DFT results

According to r2SCAN+rVV10, an Ir(001)/TiO2(100) (rutile type) stack has a film–substrate separation of 1.57 Å.
At the r2SCAN+rVV10 level, a Pt(110)/AgGaS2(101) stack shows a minimum interfacial distance of 2.24 Å and an interface dipole potential of -0.203 eV.
According to r2SCAN meta-GGA, Cd2Sn2Sb3N [C2] has a magnetization M of 0.0 μB/atom.
At the a dielectric-dependent hybrid with spin–orbit coupling level, SrSnO3/Na0.5Ag0.5TaO3 on AgTaO3(001) (remark: this method failed a lab check: barrier for electrons) shows a CBO (Na0.5Ag0.5TaO3 relative to SrSnO3) of -0.0342 eV.
According to r2SCAN+rVV10, a CaS(100)/Al4C3(0001) stack has an interface separation energy of 0.607 J/m2, a minimum interfacial distance of 2.51 Å and an interface dipole potential of -0.522 eV.
According to r2SCAN+rVV10 with HSE06 band edges, cubic CsPbBr3(100)/Nb2Se9(001) has a VBO (CsPbBr3 relative to Nb2Se9) of 0.934 eV and a CBO (CsPbBr3 relative to Nb2Se9) of 0.468 eV.
According to r2SCAN+rVV10, Pm-3m K3OI(110) on P63/mmc MoTe2(0001) has an interface separation energy of 0.311 J/m2, a minimum interfacial distance of 3.39 Å and an interface dipole potential of -2.47 eV.
At the r2SCAN+rVV10 with HSE06 band edges level, a Bi(01-12) contact on Mg2PN3(100) (remark: this method failed a lab check: a barrier's change between two metals on one substrate) shows an n-SBH of 4.01 eV and a p-SBH of 1.14 eV.